DFT results

Formula & Space group & System & Method & Remark & Result \\
\hline
a-InGaZnO (In:Ga:Zn = 1:1:2) & - & O atom (bonded to 1 In, 1 Ga and 1 Zn; 3.71 Å from the defect) at an O vacancy holding one H (charge +1; as H on metal; the missing O was bonded to 2 Ga and 1 Zn; nearest metals Ga at 1.8 Å, Zn at 2.2 Å, Ga at 2.9 Å, Zn at 3.1 Å and Zn at 3.2 Å) & LAK on r²SCAN geometries & such values missed their lab check; a learned potential made the glass; includes a lasting rearrangement of the glass & ¹⁷O NMR quadrupolar coupling parameter C_Q 3.58 MHz \\
hexagonal Ru & P63/mmc & random substitution of ruthenium by bromine, 3.1 defects per 100 lattice sites & r²SCAN on PBEsol geometries & - & estimated relative weight of Ru states in the Fermi-level PDOS 99 %; estimated relative weight of Br states in the Fermi-level PDOS 1 % \\
antipolar orthorhombic (Pbca) ZrO2 with La on 6.25% of the cation sites and Nb on 6.25% of the cation sites & - & clamped to the polar phase's (001) plane at -2% biaxial strain, in its own lowest orientation, one quasi-random Zr28La2Nb2O64 cell & DFT (r2SCAN) & not checked against measurements & relative energy with respect to the ferroelectric Pca2_1 film -33.0 meV per formula unit \\
In-Ga-O in the amorphous phase (In:Ga at. ratio 1:5) & - & Ga atom (bonded to 5 O; 2.21 Å from the defect) at an O vacancy holding one H (charge +1; as H on metal; the missing O was bonded to 3 Ga; nearest metals Ga at 1.7 Å, Ga at 2.1 Å, Ga at 2.2 Å, Ga at 3.4 Å and Ga at 3.6 Å) & HSE06 on r²SCAN geometries & such values missed their lab check; a learned potential made the glass; the structure isn't a minimum in HSE06 & ⁷¹Ga QCC (C_Q) -20.0 MHz \\
zinc-blende InP & F-43m & interstitial P, net spin 0 μB at charge +1 and 1 μB at charge 0 & DD-r²SCAN & - & (0/1+) thermodynamic transition level above the valence band edge 0.95 eV; (0/1+) thermodynamic transition level below the conduction band edge 0.53 eV \\
Mn solute at the bcc Mo Σ7 (321)[-111] STGB & - & substitutional at Mo site, 2.69 solute atoms/nm² & DFT (r2SCAN) & the solute changed the boundary's structure & nearest-neighbor Mn-Mo distance (shortest) 2.45 Å; Bader-analysis charge state of the manganese solute (negative = electrons gained) -0.04 e; normal expansion relative to the clean grain boundary -0.15 Å \\
GaN:Ti (P63mc, [Ti] = 1.2×10²¹ cm⁻³, 2.78% of Ga sites) & - & periodic charge-neutral dopants, lattice of the undoped crystal from r2SCAN, site point group m, no spin-orbit coupling & HSE06 on r²SCAN geometries & not checked against measurements; another form is close in energy, and other methods may prefer it & conduction band velocity renormalization v/v_undoped at the nominal Fermi level for one electron per dopant (corrected for Brillouin-zone folding) 0.97; unfolded conduction-band spectral weight at the Fermi level expected for one electron per dopant 95 %; contribution of titanium orbitals to the conduction band at the hypothetical Fermi surface for one electron per dopant 3.0 %; projection of the pristine host conduction band onto the atom the dopant replaces, at the Fermi energy assuming one electron per dopant 1.0 % \\
SiHI2* dissociation into SiI2* and H* on Si-terminated Mo3Si(110) with 5.9 preadsorbed O atoms per nm² & - & 1.35 nm² surface supercell & rev-vdW-DF2 & this method missed its lab check on clean surfaces' barriers; the layer rearranges into a higher form than its reference, and a lower one may exist & activation barrier relative to the adsorbed reactant 1.01 eV \\
hydroxylated α-cristobalite SiO2(101) (4.9 OH/nm², single silanols) & - & etch step (*O)2SiF2 + HCOOH(g) → (*O)SiF2(OCHO) + *OH (HCOOH breaking the Si-O back bond; once the site has reacted with 1 HF), 1.63 nm² supercell & HSE06-D3(BJ)//r²SCAN+rVV10 & r2SCAN+rVV10 missed its lab check on barriers; a higher saddle may lie on the way & ΔETS vs. isolated reactants 0.24 eV; reverse barrier height 0.12 eV \\
In-Zn-O in the amorphous phase (In:Zn at. ratio 1:2) & - & In atom (bonded to 6 O; 2.54 Å from the defect) at an O vacancy holding two H (charge +2; as one H on metal and a hydroxyl; the missing O was bonded to 2 In and 2 Zn; nearest metals Zn at 1.9 Å, In at 2.4 Å, Zn at 2.7 Å, In at 2.7 Å and Zn at 3.1 Å) & LAK on r²SCAN geometries & such values missed their lab check, which had only other elements; a learned potential made the glass & indium-115 quadrupolar coupling C_Q -139 MHz \\
orthorhombic MoN & Pnma & Bi diffusion via vacancies, on the Mo site, paired with a V_Mo, axes b < c < a & RPBE on r²SCAN geometries & not checked against measurements; the perfect host can distort, which makes this less sure; a structure wasn't relaxed in its final electronic state & binding energy of the solute–vacancy pair (positive values mean binding) 1.24 eV \\
erbium-doped Hf0.5Zr0.5O2, antipolar orthorhombic phase (Pbca), 6.25% of cation sites doped, 1.56% of oxygen sites vacant as compensation & - & 0% biaxial strain relative to the polar phase's (001) plane, lowest-energy orientation for this phase, one Hf15Zr15Er2O63 SQS cell & r²SCAN+rVV10 & - & Er effective coordination number 6.4; average bond length of Er 2.250 Å; Hf effective coordination number 6.8; average bond length of Hf 2.136 Å; Zr effective coordination number 6.7; average bond length of Zr 2.149 Å \\